{"compound": "SrGeN2", "space_group": "#14", "method": "HSE06 hybrid DFT", "calculated least direct gap [eV]": 4.08, "calculated band gap with spin-orbit coupling [eV]": 4.02}
{"compound": "Ta8SnMg15N24", "space_group": "#1", "method": "r2SCANh", "net magnetic moment [μB per atom]": 0.00}